DFT results

## InAl2P3 (Cc)
DFT-HSE06 results
ΔHf: -0.60 eV/atom

## Ca5Rh2Hg (I4/mcm)
DFT-r2SCAN results
ΔHf: -0.42 eV/atom

## LiCeCu2P2(0001) slab (P-3m1)
DFT-r2SCAN results
remark: on (0001), N next to Cu and Li, H to Cu and P
kinetic barrier to dissociation of surface-bound NH3 with the r2SCAN meta-GGA: 1.50 eV
r2SCAN activation energy for NH3 dissociation from the gas phase: 0.78 eV
adsorption energy ΔE_ads of NH3 dissociated into neighboring fragments, calculated with r2SCAN: 0.61 eV
NH3 dissociation TS energy (r2SCAN): 0.784 eV

## ZrTa3C4 (I4/mmm), dilute Ge solute
DFT-r2SCAN results
ΔH_sol(Ge on C site): 3.56 eV
solution energy of Ge on the C site at saturation: 3.57 eV
Ge_C defect relaxation volume ΔV_rel: 13.0 Å³

## ordered Ga0.5Al0.5Sb (P-4m2)
r2SCAN+rVV10 results
atomic volume: 28.8 Å³/atom

## Fe2Co3Al(10-13) slab (P-3m1)
DFT-r2SCAN results
WF: 4.57 eV

## CuHg2AlTe4 (Pmn21)
DFT-HSE06 results
calculated minimum vertical gap between the valence and conduction bands: 1.01 eV

## LaIn2Bi (P4/mmm)
DFT-r2SCAN results
theoretical density: 8.36 g/cc
energy above the convex hull of competing phases: 41 meV/atom
crystal binding energy relative to isolated atoms: 3.37 eV/atom
N(EF): 0.49 per eV per atom

## BaAu2In2(013) slab (Pnma)
DFT-r2SCAN results
surface energy γ: 0.67 J m-2

## La8MnIr24Ga15 (Cmm2), no spin
DFT-r2SCAN results
theoretical density: 13.43 g/cc
crystal binding energy relative to isolated atoms: 5.88 eV/atom
N(EF): 0.568 per eV per atom

## La2Ce2O7 (Fd-3m)
DFT-HSE06 results
atomic volume: 15.7 Å³/atom

## Sr2NbO3N (Cmcm)
DFT-r2SCAN results
calculated bandgap energy: 0.95 eV

## Zr6CN3 (R3)
DFT-r2SCAN results
net magnetization: 0.00 μB per atom

## LiSmSe2 (I41/amd)
r2SCAN+rVV10 results
rigidity modulus: 32 GPa
Young's modulus: 79 GPa

## MgZn7Ni8O16 (R-3m), temperature: 300, mass of: Mg, mass: 40.1
Boltzmann equation in r2SCAN+U, with Mg's mass set to 40.1 results
mean relative phonon linewidth at 300 K (BTE, r2SCAN+U, one element's mass changed): 3.24 %
four-phonon scattering fraction for heat-carrying phonons at 300 K (BTE, r2SCAN+U, one element's mass changed): 10.9 %
phonon mean free path at 50% cumulative lattice thermal conductivity at 300 K (BTE, r2SCAN+U, one element's mass changed): 53.9 nm

## BaNd2NiO5 (Immm), neutral missing O atom (v(O))
r2SCAN+U results
remark: 4f moments left out
vacancy-induced change in total magnetic moment: 0.00 μ_B

## Sr24VW7O48 (P-1)
r2SCANh results
remark: the magnetic order is undecided
max. atomic moment: 0.21 μ_B
spontaneous magnetization: 0.01 T

## Y2O2(O2) (C2/m)
DFT-r2SCAN results
Wulff shape elongation: 1.14
Wulff shape flatness: 1.001
relative area of the most exposed facet family in the Wulff construction: 58 %
Wulff-shape surface energy Σγ_hkl A_hkl/ΣA_hkl: 1.02 J m-2
formation energy of a 5 nm nanoparticle: -3.113 eV/atom
Wadell sphericity of the Wulff polyhedron: 0.84

## C2A (Ima2)
DFT-HSE06 results
calculated minimum vertical gap between the valence and conduction bands: 5.34 eV

## palmierite-type strontium orthovanadate
DD-r2SCANH with spin-orbit coupling results
energy by which the lowest direct gap exceeds the band gap with the DD-r2SCANH functional: 0.20 eV

## Bi2SeS2(0001) slab (R-3m)
band alignment in G0W0 (on r2SCAN's bands) results
quasiparticle ionisation energy (IE) from G_0W_0: 6.86 eV
electron affinity χ of the lowest-energy surface from G_0W_0: 5.51 eV

## Sc6As5Te (C2/m)
DFT-r2SCAN results
net magnetization: 0.00 μB per atom

## Hf2Ag (I4/mcm), (332) surface
r2SCAN+rVV10 results
surface energy γ: 1.84 J m-2

## Mg4Al6O12Se (I-43m)
TDDFT on the F centre (PBE0, in an embedded cluster) results
mean F-center absorption energy (TDDFT): 3.12 eV
F-centre excitation energy (lowest band component, TD-DFT): 3.121 eV
F-centre absorption band splitting by time-dependent density functional theory: 0.00 eV